When the gas-phase abstraction ScBr3 + H → ScBr2 + HBr is calculated with ωB97X-D3(BJ), the length of the newly formed H–Br bond in the second product is 1.42 Å and the H–Br Mayer bond order in the second product (new bond) is 0.99.

We ran ωB97M-V//ωB97X-D3(BJ) on the gas-phase dissociation TiCl(OMe)2⁻ → TiCl(OMe)⁻ + OCH3 (remark: not checked against measurements; unsure, as CCSD(T) disagrees; a ground state's spin is unsure) and found that its dissociation energy at 0 K is 4.17 eV.

When the gas-phase reaction SiOI₂⁻ → SiOI⁻ + I is calculated with ωB97M-V//ωB97X-D3(BJ) (remark: not checked against measurements), the dissociation energy at 0 K is 1.36 eV.

We ran ωB97X-D3(BJ) on gaseous RuH2(CO) (name: carbonyldihydridoruthenium) and found that its Ru(center)–H(ligand) distance is 1.547 Å, its Ru-C internuclear distance is 1.774 Å, its angle C-Ru-H is 85 ° and its θ(H–Ru–H) is 89 °.